| crystal | system | theory | remark | result |
|---|---|---|---|---|
| the reaction RuHCl(CO)3* + H* → RuCl(CO)3* + H2* on Ru(0001) | - | r²SCAN+rVV10//rev-vdW-DF2 | the same calculation in rev-vdW-DF2 missed its lab check; a ligand is bound by another atom than usual; only an estimate, as no saddle converged | activation barrier from reactants adsorbed at infinite separation 0.99 eV |
| the reaction H2O* + O* → 2 OH* on Co(0001) | - | rev-vdW-DF2 | this method missed its lab check; a lower minimum lies just before the saddle | activation barrier from reactants adsorbed at infinite separation 0.29 eV |
| the reaction BH3* + F* → BH2* + HF* on Mo(321) | - | r²SCAN+rVV10//rev-vdW-DF2 | the same calculation in rev-vdW-DF2 missed its lab check | activation barrier from reactants adsorbed at infinite separation 1.90 eV |
| the reaction Ti(N(CH3)2)2Cl2* + AlI2* → Ti(N(CH3)2)2Cl* + AlClI2* on Al-terminated γ-TiAl(110) | - | RPBE//rev-vdW-DF2 | a lower minimum lies just before the saddle | activation barrier from reactants adsorbed at infinite separation 0.47 eV |
| reaction TiF4* + Al* → TiF3* + AlF* on Al-terminated Al3Ti(110) | - | RPBE//rev-vdW-DF2 | the saddle is only one stage's, and another may be higher; DFT didn't follow the whole path | activation barrier from reactants adsorbed at infinite separation 0.87 eV |
| adsorbed SiH4 + adsorbed F → adsorbed SiH3 + adsorbed HF on Si-terminated TaSi2(10-12) | - | rev-vdW-DF2 | this method missed its lab check; the surface itself rearranges; the barrier may be far too high, as the path may not begin at the reactant's lowest pose | activation barrier from reactants adsorbed at infinite separation 1.59 eV |
| reaction of Ni(tmeda)Cl2* with AlH3* to form Ni(tmeda)Cl* and AlH3Cl* on Al/Ni-terminated NiAl(110) | tmeda: tetramethylethylenediamine | RPBE//rev-vdW-DF2 | the saddle has no imaginary mode on a rigid slab; further bonds break past the saddle | activation barrier from reactants adsorbed at infinite separation 0.23 eV |
| reaction of adsorbed cyclo[C(C)CHCHCHCH] with adsorbed O to adsorbed cyclo[C(C)CCHCHCH] and OH on Rh(211) | - | r²SCAN+rVV10//rev-vdW-DF2 | the same calculation in rev-vdW-DF2 missed its lab check; the slab's lower magnetic state isn't used | activation barrier from reactants adsorbed at infinite separation 1.37 eV |
| reaction Ir(Cp)* + O* → Ir* + cyclo[CH(O)CHCHCHCH]* on Ir(211) | - | rev-vdW-DF2 | this method missed its lab check; the saddle is only one stage's, and another may be higher; a much lower path may exist; DFT didn't follow the whole path | activation barrier from reactants adsorbed at infinite separation 2.26 eV |
| the reaction Al(CH3CH(CH2)CH3)3Cl* + TaCl4* → Al(CH3CH(CH2)CH3)2Cl* + Ta(CH3CH(CH2)CH3)Cl4* on Al-terminated Al3Ta(110) | - | RPBE//rev-vdW-DF2 | the program warned about an electronic state; the surface itself rearranges | activation barrier from reactants adsorbed at infinite separation 2.11 eV |
| the reaction Si2H6* + Cl* → SiH3SiH2* + HCl* on Si-terminated Mo3Si(110) | - | rev-vdW-DF2 | this method missed its lab check; an adsorbate has partly split | activation barrier from reactants adsorbed at infinite separation 0.47 eV |
| reaction Ni(EtCp)* + O* → Ni(cyclo[C(CHCH3)CHCHCHCH])* + OH* on Ni(111) | - | r²SCAN+rVV10//rev-vdW-DF2 | the same calculation in rev-vdW-DF2 missed its lab check; the barrier may be too low, as DFT didn't follow the whole path | activation barrier from reactants adsorbed at infinite separation 0.79 eV |
| W(OH)Cl4* + H* -> WCl4* + H2O* step on the Si-terminated tetragonal WSi2(112) slab | - | r²SCAN+rVV10//rev-vdW-DF2 | the same calculation in rev-vdW-DF2 missed its lab check; the surface itself rearranges; a lower path, on which other bonds change too, may exist; a much lower path may exist; only an estimate, as no saddle converged; a reactant or product has no intact minimum; further bonds break past the saddle | activation barrier from reactants adsorbed at infinite separation 3.10 eV |
| adsorbed NbF2 + adsorbed H → adsorbed NbF + adsorbed HF on Si-terminated NbSi2(10-12) | - | optB88-vdW//rev-vdW-DF2 | the same calculation in rev-vdW-DF2 missed its lab check; the surface itself rearranges; the saddle is only one stage's, and another may be higher; DFT didn't follow the whole path; the saddle is mainly another motion than the bond's breaking | activation barrier from reactants adsorbed at infinite separation 1.48 eV |
| reaction H2* + F* → HF* + H* on Si/Ti-terminated C54-TiSi2(131) (axes a < b < c) | - | optB88-vdW//rev-vdW-DF2 | the same calculation in rev-vdW-DF2 missed its lab check | activation barrier from reactants adsorbed at infinite separation 1.63 eV |
| the reaction H2O* + I* → HI* + OH* on Ni-terminated δ-Ni2Si(100) (axes b < a < c) | - | optB88-vdW//rev-vdW-DF2 | the same calculation in rev-vdW-DF2 missed its lab check | activation barrier from reactants adsorbed at infinite separation 1.23 eV |
| reaction SiCl* + H* → HCl* + Si* on Si-terminated tetragonal MoSi2(112) precovered with 14.5 O per nm² | 1.24 nm² surface supercell | optB88-vdW//rev-vdW-DF2 | the same calculation in rev-vdW-DF2 missed its lab check on clean surfaces' barriers; the surface itself rearranges; the layer rearranges into a higher form than its reference, and a lower one may exist; the layer has a lower arrangement that the search missed; the barrier may be too high, as the path starts above the reactants' lowest state; may include a further rebuilding of the surface | activation barrier from reactants adsorbed at infinite separation 4.03 eV; activation energy of the reverse reaction from the separately adsorbed products 1.18 eV |
| elementary step CoH* + H* → Co* + H2* on CoSi2(111) with Si termination | - | r²SCAN+rVV10//rev-vdW-DF2 | the same calculation in rev-vdW-DF2 missed its lab check; probably too high; only an estimate, as no saddle converged | activation barrier from reactants adsorbed at infinite separation 0.56 eV |
| WO2Cl2_ads + SiH3_ads → WO2Cl_ads + SiH3Cl_ads over W(110) | - | RPBE//rev-vdW-DF2 | a pose with a barely broken bond is lower | activation barrier from reactants adsorbed at infinite separation 0.94 eV |
| the reaction Ti(NH2)CpCl2* + H* → Ti(NH2)CpCl* + HCl* on N/Ti-terminated TiN(100) | - | r²SCAN+rVV10//rev-vdW-DF2 | the same calculation in rev-vdW-DF2 missed its lab check; only an estimate, as no saddle converged; a reactant or product has no intact minimum | activation barrier from reactants adsorbed at infinite separation 2.71 eV |
| the reaction Co(tmeda)Cl2* + Si* → Co(tmeda)Cl* + SiCl* on Co/Si-terminated CoSi(100) precovered with 14.1 Si per nm² | 1.56 nm² cell, tmeda: tetramethylethylenediamine | RPBE//rev-vdW-DF2 | the surface itself rearranges; an adsorbed state may be short-lived | activation barrier from reactants adsorbed at infinite separation 0.63 eV |